Simulation summary

1. MgSr3C8 (Cm, #8): hybrid DFT (HSE06) (remark: doubtful: the cell and its end members may not have kept one structure) E_mix (ref. MgC2 and SrC2, both C2/m) 43.78 meV per atom